First-principles data

With r2SCAN + SOC, we obtain for electrons in CuAlTe2 (space group Pm) (remark: The undoped crystal's own electrons and holes change the coefficient by 10 μV/K or more up to 10¹⁸ per cm³ at 900 K, and the second set's often at heavier doping and lower temperature too. Those values hang on the gap, and on giving electrons and holes the same relaxation time. r2SCAN usually makes a gap too narrow. HSE06 gives these bands a gap of 1.30 eV) a thermopower at 300 K for a doping level of 1e+18 cm⁻³ of -466 uV/K, a thermopower at 300 K for a doping level of 1e+19 cm⁻³ of -273 uV/K, a thermopower at 300 K for a doping level of 1e+20 cm⁻³ of -110 uV/K and a thermopower at 300 K for a doping level of 1e+21 cm⁻³ of -37 uV/K.
With HSE06 + SOC, we obtain for BiGeTe3 (space group C2/m) an intrinsic electron or hole concentration at 300 K of 1.9e+19 cm^-3, an intrinsic electron or hole concentration at 600 K of 6.8e+19 cm^-3 and an intrinsic electron or hole concentration at 900 K of 1.4e+20 cm^-3.
With r2SCAN, we obtain for Mg2PN3 (space group Cmc21) a static ε_r of 9.3.
Calculations on Mg3VO4 (space group P2/c) with r2SCAN+U and HSE06 yield a maximum polar-mode LO frequency ω_LO of 705 cm-1.
With r2SCAN+rVV10, we obtain for MgGa2S4 (magnesium gallium sulfide) (space group R-3m) a Mg phonon band center of 257 cm-1, a Ga phonon band center of 181 cm-1 and a S phonon band center of 258 cm-1.
Calculations on Ba3Zr2TiO9 (space group P-3m1) (at T = 600 K) with r2SCAN yield a frequency at 50% cumulative lattice thermal conductivity of 101 cm-1 and a frequency at 90% cumulative lattice thermal conductivity of 275 cm-1.
With r2SCAN, we obtain for WRu3 (space group P6_3/mmc) a bulk resistivity at room temperature of 28.0 μΩ·cm.
Calculations on TaRu3 (space group I4/mmm) with PBEsol + SOC yield a bulk resistivity at room temperature of 21.0 μΩ·cm.